First-principles data

HgCu₅Th (Pnma, orthorhombic) was studied in r²SCAN, where its net magnetic moment equals 0.00 μB/atom.